Formula, System, Functional, Remark, Nuclear quadrupole coupling constant C_Q of ¹⁷O [MHz]
low-density a-InGaZnO₄ model with ρ = 4.75 g·cm⁻³, "O atom (bonded to 1 In, 1 Ga and 1 Zn; 3.24 Å from the defect) at an O vacancy holding one H (charge -1; as H on metal; the missing O was bonded to 2 In and 1 Ga; nearest metals Ga at 1.8 Å, In at 2.2 Å, Zn at 2.7 Å, Ga at 3.0 Å and In at 3.2 Å)", LAK on r²SCAN geometries, "such values missed their lab check; a learned potential made the glass; it may ionize in a larger cell; metals trap two of the electrons, and in HSE06 such forms are almost never as stable as charge +1", 3.28